First-principles data

We ran rev-vdW-DF2 on the reaction Al(N(CH3)2)(Cp)* → Al(N(CH3)2)* + (Cp)* on Al/Ru-terminated RuAl(110) (remark: this method puts whole depositions too far uphill; an adsorbate's ring lies on the surface, and has nearly left its metal) and found that its reaction energy (each species adsorbed separately) is -0.13 eV.
When vacancy-assisted bismuth migration in hexagonal MoC (P6̄m2) (C-site species + V_C pair, chemical-potential range cut off by elemental precipitation or spontaneous vacancies, stability against other compounds not imposed) is calculated with r²SCAN (remark: this method missed its lab check; diffusion in real samples may be far faster), the activation energy of diffusion with equilibrium vacancies (Mo-rich) is 4.96 eV and the activation energy of diffusion with equilibrium vacancies (C-rich) is 5.39 eV.
We ran PBEsol on HSE06 geometries on a platinum atom occupying a gallium lattice site (Pt_{Ga}) in GaN (charge -1, spin 1, about C3v symmetry, nucleus: Ga with 4 N at 1.90 to 1.96 Å, 3.42 Å from the atom with the most spin, mean of 3 alike) and found that its quadrupole coupling eQVzz/h of ⁶⁹Ga is -11.9 MHz and its net spin on the atom (in its Voronoi cell) is 0.003 electrons.
We ran DD-r2SCAN on Si on Hf's site next to interstitial Li in monoclinic HfO2 (P21/c) (in its lowest form at each charge) (remark: not checked against measurements) and found that its relaxation volume (charge +1, Fermi level at the valence band top) is -4.7 Å³, its relaxation volume (charge +1, Fermi level at the conduction band bottom) is -3.5 Å³, its slope of the formation energy with tensile biaxial strain in the (001) plane (charge +1, Fermi level at the valence band top) is 258 meV/% and its slope of the formation energy with tensile strain under uniaxial stress along [100] (charge +1, Fermi level at the valence band top) is 94 meV/%.
We ran PBEsol ΔSCF on HSE06 geometries on an O atom (bonded to 1 H at 0.97 Å and 2 Hf at 2.10 to 2.29 Å; bonded to the added H; 1.4 Å into the amorphous HfO2 from the interface) at an O vacancy with added 2 H (charge +4; 0.7 Å into the amorphous HfO2 from the interface) in a stack of amorphous HfO2 on amorphous In3GaZn2O8 (remark: atoms' shifts narrowly missed their lab check; one small model of the interface; includes a wider rearrangement of the stack; the passivant doesn't stay bonded at the defect) and found that its core-level O 1s binding-energy shift (relative to the same atom without the defect) is 2.21 eV, its initial-state part of the O 1s shift (relative to the same atom without the defect) is 1.36 eV and its final-state (screening) part of the O 1s shift (relative to the same atom without the defect) is 0.85 eV.
When a regular Si-N bond near the interface of nitrided SiO2 on Si(110) (0.2 Å into the amorphous SiO2 from interface 1, total charge 0, reaction: Si-N + H2 → Si-H + H-N) is calculated with HISS (remark: one path at one site in one model; may include a change elsewhere in the stack; not checked against measurements), the energy of the initial state relative to the neutral site alone and H2 in the gas is 1.08 eV, the energy of the transition state relative to the neutral site alone and H2 in the gas is 2.28 eV and the energy of the final state relative to the neutral site alone and H2 in the gas is 0.21 eV.
When an O atom (bonded to 1 In and 2 Zn; to 2 In and 2 Zn without the defect; 2.67 Å from the defect) at an O vacancy holding two H (charge 0; as two H on metals; the missing O was bonded to 3 In and 1 Zn; nearest metals Zn at 1.9 Å, In at 2.1 Å, In at 2.2 Å, In at 2.8 Å and In at 3.0 Å) in amorphous In-Zn-O with In:Zn = 1:1 is calculated with r²SCAN (remark: such values missed their lab check; a learned potential made the glass), the quadrupole coupling C_Q of ¹⁷O is 5.17 MHz and the field-gradient asymmetry η is 0.31.
When a gold atom occupying a germanium lattice site (Au_{Ge}) in alpha-quartz GeO₂ (P3₁21) is calculated with r2SCAN with HSE06 band edges (remark: a charge may not be stable; a further charge may be stable; the carriers may be the host's own), the highest stable charge is 4 e.